Simulation summary

formula & space group & case & theory & remark & result \\
\hline
perovskite BaTiO3 with 1 Mg for Ti and 1 O vacancy in 8 formula units & - & lowest arrangement found, stress-free, space group Cm, pseudocubic axes a ≤ b ≤ c & DFT (LDA) & the same calculation in r2SCAN+rVV10 missed its lab check; the cell is polar, so this may be a frozen ferroelectric's response & frequency of the a-polarised soft phonon 83 cm⁻¹; soft phonon frequency for polarization along b 83 cm⁻¹; soft phonon frequency for polarization along c 150 cm⁻¹; fractional soft-mode contribution to ε$_{ion}$ along a 0.35; fraction of the b-axis ionic permittivity due to the soft mode 0.35; soft-mode share of the c-axis lattice permittivity 0.17 \\
amorphous In-Zn-O with In:Zn = 1:3 & - & O atom (bonded to 1 In and 3 Zn; 3.73 Å from the defect) at an O vacancy with one H 2.5 Å away (charge -1; as H on metal; the missing O was bonded to 1 In and 3 Zn; the metals nearest to the vacant site are Zn at 1.5 Å, Zn at 1.7 Å, In at 2.1 Å, Zn at 2.1 Å and Zn at 3.1 Å) & DFT (r2SCAN) & not checked against measurements; a learned potential made the glass; it may ionize in a larger cell; metals trap two of the electrons, and in HSE06 such forms are almost never as stable as charge +1; without the cell's charged background, about 0.2 eV higher per unit of positive charge; with the core hole its sign may differ & ΔE$_{B}$(O 1s, initial state) with respect to the pristine-film O average 0.10 eV; initial-state O 1s core-level binding energy shift relative to the same atom in the defect-free structure -0.02 eV \\
interstitial O near the interface of orthorhombic Hf0.5Zr0.5O2(100) on amorphous SiO2 & - & 1.6 Å into the orthorhombic Hf0.5Zr0.5O2 from interface 2, bonded to 2 Hf + 1 O + 1 Zr at charge +2, bonded to 1 Hf + 2 Zr at charge -2 & hybrid DFT (HSE06) & one site in one model; its depth differs with its charge & total spin magnetisation in charge state +2 0.00 Bohr magnetons; length of the shortest bond formed by the O atom, with O, in the +2 charge state 1.448 Å; atomic charge of O in the intrinsic atomic orbital basis, charge state +2 -0.42 e \\
elemental silicon (Si) & - & substitutional Al impurity neighboring a substitutional Au impurity, lowest formation energy configuration for each q & hybrid DFT (HSE06) & - & lowest eigenvalue of the elastic dipole tensor in charge state -1, with the Fermi level at the VBM (positive for lattice expansion) -4.6 eV; elastic dipole P$_{mid}$ (intermediate eigenvalue, positive for outward expansion of the crystal), charge -1, E$_{F}$ = VBM 4.6 eV; maximum principal elastic dipole, charge -1, E$_{F}$ − E$_{VBM}$ = 0 (positive for expansion) 13.0 eV \\
amorphous indium gallium zinc oxide with an atomic ratio of In:Ga:Zn = 4:1:1 & - & In atom (bonded to 5 O at 2.07 to 2.54 Å), non-defective cell, melt-quench realization 6 & r2SCAN with semicore states & such values missed their lab check, which had only other elements; a learned potential made the glass & QCC C_Q for In-115 -194 MHz \\
amorphous Ga-Zn-O with Ga:Zn = 1:2 & - & H atom (neighbours Zn at 1.63 Å (which has 3 O), Zn at 1.73 Å (4 O), Zn at 1.97 Å (4 O); nearest O at 2.47 and 2.49 Å) at interstitial H (charge -1; as H on metal; nearest metals Zn at 1.6 Å, Zn at 1.7 Å, Zn at 2.0 Å, Zn at 2.7 Å and Zn at 3.4 Å) & DFT (r2SCAN) & such values missed their lab check, which had only other elements; a learned potential made the glass; usually not the lowest form at this charge & nuclear quadrupole coupling constant C_Q of ²H 0.042 MHz; quadrupolar asymmetry parameter η$_{Q}$ 0.83 \\
amorphous Ga-Zn oxide (Ga:Zn = 1:1) & - & Zn atom (bonded to 4 O; 3.18 Å from the defect) at interstitial H (charge -1; as H on metal; nearest metals Zn at 1.7 Å, Ga at 1.8 Å, Zn at 3.1 Å, Zn at 3.2 Å and Ga at 3.2 Å) & HSE06 on r2SCAN geometries & such values missed their lab check; a learned potential made the glass; usually not the lowest form at this charge; the sign means little, as η is near 1 & electric quadrupole interaction constant C_Q(⁶⁷Zn) 20.1 MHz \\
amorphous In-Ga-Zn oxide (In:Ga:Zn = 1:1:2) & - & In atom (bonded to 6 O; 2.88 Å from the defect) at interstitial H (charge +1; as a hydroxyl; nearest metals Ga at 2.4 Å, Zn at 2.5 Å, Ga at 2.7 Å, Zn at 2.8 Å and In at 2.9 Å) & DFT (r2SCAN) & not checked against measurements; a learned potential made the glass; without the cell's charged background, about 0.2 eV higher per unit of positive charge; with the core hole its sign may differ & ΔE$_{B}$(In 1s, initial state) with respect to the pristine-film In average 0.09 eV; initial-state In 1s core-level binding energy shift relative to the same atom in the defect-free structure 0.47 eV \\
initially bare TiN(100), then modified (N replaced by 2 O: 8.4 per nm²) & - & recoil ejection of TiO from the surface, kick along the outward normal to the group TiO as a whole with ligands that it shared with its neighbours, which has 1 Ti-N, 3 Ti-O and 2 O-Ti bonds to the surface and whose Ti lies 2.55 Å below the highest atom, 0.71 nm² cell at 0 K, one trajectory after a recoil of 12.57 eV & r2SCAN molecular dynamics & - & TiO center-of-mass kinetic energy along the surface normal at 99.55 fs 1.20 eV; TiO center-of-mass kinetic energy along the surface normal at 127.61 fs 0.97 eV; TiO center-of-mass kinetic energy along the surface normal at 155.68 fs 0.84 eV; TiO center-of-mass kinetic energy along the surface normal at 189.37 fs 0.75 eV \\
zinc monoxide (ZnO) & - & C substituting for O, orientationally averaged, 1×10²⁰ cm⁻³ defects in the +4 charge state, C displaced on relaxation into an interstitial–vacancy-like pair, without phonon–carrier scattering & r2SCAN + T-matrix and Boltzmann transport & this method missed its lab check on dopants that give free carriers; the defect's scattering is probably a little low; rough, as an atom is too loosely held to be harmonic & lattice thermal conductivity suppression (1 − κ$_{L}$/κ$_{L}$,0) at room temperature 72 %; extra thermal resistivity at room temperature 53 m K/kW \\
reaction Ir(hfac)(CO)2(g) → 5/6 IrF6(s) + 1/6 Ir(s) + 5 C(s) + 2 CO2(g) + HF(g) & - & hfac: hexafluoroacetylacetonate & rev-vdW-DF2 & this method missed its lab check, putting depositions too far uphill & electronic energy of reaction -0.59 eV; thermodynamic driving force as ΔG of reaction at 200 °C, each gas at 1 bar -1.80 eV; thermodynamic driving force as ΔG of reaction at 300 °C, each gas at 1 bar -2.03 eV; thermodynamic driving force as ΔG of reaction at 400 °C, each gas at 1 bar -2.26 eV \\
hydroxylated monoclinic HfO$_{2}$($\bar{1}$11) surface (2.3 terminal OH/nm², 2.3 bridging OH/nm²) & - & surface Hf atom (bonded to 6 O, and to N of the adsorbate; 1.8 Å below the adsorbate-free surface's top heavy atom; one of 2 alike) beside the adsorbed product of the step O-Hf(C5H5)(NMe2)2* + O → O-Hf(C5H5)(NMe2)(NMeCH2)* + OH (earlier: HfCp(NMe2)3 binds at O-H and loses NMe2 as HNMe2), adsorbed at a surface density of 0.76 × 10¹⁴ per cm² & HSE06 ΔSCF on r2SCAN+rVV10 geometries & its lab check passed, but had no case like this; its calibration, in a metal, may not carry over; the product may have lower forms; less sure for a transition metal in a compound & binding energy E$_{b}$ of the hafnium 4f7/2 level with respect to the vacuum level of the surface without adsorbates (calibrated to one measured line) 21.28 eV \\
nickel disilicide (NiSi$_{2}$) & #225 & Sb diffusing by the vacancy mechanism, Si sublattice, paired with V_Si, rich limits at the elemental references or the onset of spontaneous vacancy formation, other compounds not considered & DFT (r2SCAN) & this method missed its lab check; an upper bound; diffusion in real samples may be far faster & E$_{a}$ for diffusion, equilibrium c$_{v}$, Ni-rich 0.82 eV; E$_{a}$ for diffusion, equilibrium c$_{v}$, Si-rich 0.98 eV \\
aqueous oxidation of the Si-B bond of SiH2(OH)-BH3⁻ (a cluster model of boron-doped silicon) by H2O2 with HF & - & 3 more explicit waters, c(etchant) = 1 mol/L, etchant preassembled, oxidation in one step & ωB97M-V/SMD//B3LYP-D4 & this method missed its lab check; another of the molecules may react from a side branch more easily; B3LYP-D4 and ωB97M-V disagree, so the saddle may be misplaced; probably too high, as this functional overestimates saddles with a long O-O bond & gas-phase electronic contribution to ΔG‡ at 25 °C -26.4 kJ mol⁻¹; implicit solvation contribution to the free energy barrier at 25 °C 106.3 kJ mol⁻¹; zero-point vibrational energy (ZPVE) contribution to the Gibbs energy of activation at 25 °C 3.9 kJ mol⁻¹; ΔH‡_thermal (25 °C, excl. ZPE) -0.7 kJ mol⁻¹; activation entropy term −TΔS‡ at 25 °C 50.7 kJ mol⁻¹ \\
bare Ti(0001) substrate & - & ordered monolayer of the thiol C4H10S (R-SH → RS* + ½ H2, R = butyl), areal density 3.85 nm⁻², 2-molecule supercell & r2SCAN+rVV10 on rev-vdW-DF2 geometries & not checked against measurements; r2SCAN+rVV10's magnetism here may be an artefact; without spin, though the layer may be magnetic & per-molecule reaction energy ΔE$_{r}$ (from the uncoated surface and gaseous reactant, ΔE$_{r}$ < 0 favorable) -3.43 eV \\
otherwise H-covered Ge(001)-2×1 & - & band of the rock of GeH3 bonded to Ge (4 modes per cell) at the reacting site after the step Ge2H6(g) → GeH3* + GeH3* (at the two atoms of one dimer (bare Ge and bare Ge)), 2.6 nm² cell & r2SCAN+rVV10 & the product may have lower forms & lower end of the band's harmonic frequency range 443 cm⁻¹; upper end of the band's harmonic frequency range 456 cm⁻¹ \\